Within DFT-r2SCAN, AlAs:S (F-43m, [S] = 1.4×10²¹ cm⁻³, 6.25% of the As sublattice) (periodic array of neutral dopants, at the undoped r2SCAN lattice, no spin-orbit coupling) (remark: not checked against measurements) is found to have a shift of the valence band edge on doping (aligned at the host's cores) of -0.106 eV, a spectral weight kept by the valence band edge of 93 %, a share of the valence band edge on S of 1.6 %, a shift of the conduction band edge on doping (aligned at the host's cores) of -0.070 eV, a spectral weight kept by the conduction band edge of 97 % and a share of the conduction band edge on S of 4.9 %.